Computed values

Formula, Space group, Case, Functional, Remark, "Log10 of the equilibrium pairing constant (the pairs' concentration over the product of the lone atoms', all per host atom, in dilute solution at 100 °C)", "Log10 of the equilibrium pairing constant (the pairs' concentration over the product of the lone atoms', all per host atom, in dilute solution at 400 °C)"
copper, "Fm-3m, cubic", "W-S complex formed by replacing two Cu atoms with one W and one S, 108 atoms in the defect-free supercell", RPBE on rescaled r2SCAN geometries, "not checked against measurements; the interaction reaches far, so further shells and periodic images may matter; only an order of magnitude, with no vibrational entropy", 4.6, 3.1
Al, Fm-3m, "F-F pair (F off-centre on a vacant Al site), 108-site supercell", RPBE on rescaled r2SCAN geometries, "not checked against measurements; takes r2SCAN's k-mesh correction, which is too large for this functional; may include binding to the vacancy beside F; the two sharing one site, which wasn't tried, may be lower; the interaction reaches far, so further shells and periodic images may matter; only an order of magnitude, with no vibrational entropy", 12.8, 6.7